DFT results

With PBEsol, we obtain for the Cu_{Ni} defect in tetragonal ScPd₂Ni in P4/mmm (x_Cu = 25%) a cell length a of 3.912 angstrom, a lattice parameter c of 3.764 angstrom, a mean distance between the dopant and its 12 nearest neighbours of 2.743 angstrom and a relative change in volume per atom of 0.461 %.
Calculations on the (1 0 0) surface plane of tetragonal AgAl in P4/mmm (thickness t = 12.8 Å) with LDA yield an average DOS within approximately ±0.2 eV of the Fermi level of 0.335 states/eV per atom.